An In atom (with a share of the trapped electrons; neighbours O at 2.14, 2.16 and 2.18 Å; nearest metal Zn at 2.54 Å; 2.04 Å from the defect) at an O vacancy holding one H (charge -1; as H on metal; the missing O was bonded to 2 In, 1 Ga and 1 Zn; nearest metals Zn at 1.6 Å, In at 2.0 Å, In at 2.7 Å, Ga at 3.3 Å and Zn at 3.4 Å) in amorphous InGaZnO4 of low density (5.53 g/cm³) was studied in r2SCAN meta-GGA (remark: not checked against measurements; a learned potential made the glass; metals trap two of the electrons, and in HSE06 such forms are almost never as stable as charge +1; includes a lasting rearrangement of the glass; without the cell's charged background, about 0.2 eV higher per unit of positive charge; with the core hole its sign may differ), where its In 1s XPS binding energy shift (initial-state approximation) referenced to the mean of all In sites in the defect-free film equals 0.03 eV and its ΔEB(In 1s, initial state) with respect to the same site in the defect-free cell equals -0.17 eV.